First-principles data

a-InGaZnO₄ (cooling rate 3 K/ps), H atom (of a hydroxyl; nearest O at 0.984 and 1.84 Å; its O has Zn at 1.97 Å (which has 4 O), Zn at 2.05 Å (4 O), In at 2.22 Å (5 O)) at an O vacancy holding two H (charge +2; as one H on metal and a hydroxyl; the missing O was bonded to 3 Ga; nearest metals Ga at 1.6 Å, Ga at 2.1 Å, Ga at 2.7 Å, Ga at 2.9 Å and In at 3.4 Å)
functional: LAK on r2SCAN geometries
remark: such values missed their lab check, which had only other elements; a learned potential made the glass; includes a lasting rearrangement of the glass
quadrupole coupling C_Q of ²H: 0.238 MHz
field-gradient asymmetry η: 0.01